Calculated properties

GGA-PBEsol gives LaYAu4 in P4/mmm a lowest optical-branch frequency at the BZ center (negative for an imaginary mode) of 41.83 1/cm. HSE06 gives Pd3Pt3AlIn in C2/m a DOS within ~0.4 eV of E_F of 0.545 states/eV per atom, a G_VRH of 62.87 GPa, an E_VRH of 170.5 GPa, an alloy formation enthalpy from the Fm-3m parent compounds Pd6AlIn and Pt6AlIn of 3.802 meV per atom, a polycrystalline Poisson's ratio ν (Hill average) of 0.356 and a v_L (polycrystal) of 4.450 km/s.